gaseous Se(NHMe)2, name: bis(methylamido)selenium
functional: binary-encounter-Bethe (BEB) theory on Hartree-Fock orbitals with an ωB97M-V threshold
remark: not checked against measurements
total EI cross section (10 eV): 0.382 Å²
total EI cross section (12 eV): 1.12 Å²
total EI cross section (15 eV): 2.56 Å²
total EI cross section (20 eV): 5.47 Å²
total EI cross section (30 eV): 9.83 Å²
total EI cross section (50 eV): 13.4 Å²

gaseous YMe3, name: trimethylyttrium
functional: binary-encounter-Bethe (BEB) theory on Hartree-Fock orbitals with an ωB97M-V threshold
remark: not checked against measurements; Hartree-Fock's electronic state may differ from DFT's
total EI cross section (10 eV): 0.569 Å²
total EI cross section (12 eV): 1.64 Å²
total EI cross section (15 eV): 3.58 Å²
total EI cross section (20 eV): 7.20 Å²
total EI cross section (30 eV): 11.6 Å²
total EI cross section (50 eV): 14.7 Å²

gaseous FeI2, name: iron diiodide
functional: binary-encounter-Bethe (BEB) theory on Hartree-Fock orbitals with an ωB97M-V threshold
remark: not checked against measurements; its ionization threshold is unsure; Hartree-Fock's electronic state may differ from DFT's
total EI cross section (10 eV): 0.0797 Å²
total EI cross section (12 eV): 1.45 Å²
total EI cross section (15 eV): 4.23 Å²
total EI cross section (20 eV): 7.67 Å²
total EI cross section (30 eV): 11.4 Å²
total EI cross section (50 eV): 13.4 Å²

gaseous GeFI2, name: fluorodiiodogermyl radical
functional: binary-encounter-Bethe (BEB) theory on Hartree-Fock orbitals with an ωB97M-V threshold
remark: not checked against measurements
total EI cross section (10 eV): 0.135 Å²
total EI cross section (12 eV): 1.08 Å²
total EI cross section (15 eV): 3.53 Å²
total EI cross section (20 eV): 6.88 Å²
total EI cross section (30 eV): 10.9 Å²
total EI cross section (50 eV): 13.4 Å²

gaseous Sn(OH)2, name: dihydroxotin
functional: binary-encounter-Bethe (BEB) theory on Hartree-Fock orbitals with an ωB97M-V threshold
remark: not checked against measurements
total EI cross section (10 eV): 0.0191 Å²
total EI cross section (12 eV): 0.342 Å²
total EI cross section (15 eV): 1.07 Å²
total EI cross section (20 eV): 2.62 Å²
total EI cross section (30 eV): 4.86 Å²
total EI cross section (50 eV): 6.69 Å²

gaseous NiCl(NH2), name: amidochloronickel
functional: binary-encounter-Bethe (BEB) theory on Hartree-Fock orbitals with an ωB97M-V threshold
remark: not checked against measurements; its ionization threshold is unsure; Hartree-Fock's electronic state may differ from DFT's
total EI cross section (10 eV): 0.0290 Å²
total EI cross section (12 eV): 0.281 Å²
total EI cross section (15 eV): 1.37 Å²
total EI cross section (20 eV): 3.22 Å²
total EI cross section (30 eV): 5.76 Å²
total EI cross section (50 eV): 7.97 Å²

gaseous VCl3I, name: trichloroiodovanadium
functional: binary-encounter-Bethe (BEB) theory on Hartree-Fock orbitals with an ωB97M-V threshold
remark: not checked against measurements; its ionization threshold is unsure; Hartree-Fock's electronic state may differ from DFT's
total EI cross section (10 eV): 0.134 Å²
total EI cross section (12 eV): 0.728 Å²
total EI cross section (15 eV): 2.48 Å²
total EI cross section (20 eV): 6.69 Å²
total EI cross section (30 eV): 11.9 Å²
total EI cross section (50 eV): 15.8 Å²

gaseous HNiPr2, name: diisopropylamine
functional: binary-encounter-Bethe (BEB) theory on Hartree-Fock orbitals with an ωB97M-V threshold
remark: not checked against measurements
total EI cross section (10 eV): 0.255 Å²
total EI cross section (12 eV): 0.575 Å²
total EI cross section (15 eV): 1.81 Å²
total EI cross section (20 eV): 5.74 Å²
total EI cross section (30 eV): 11.8 Å²
total EI cross section (50 eV): 17.1 Å²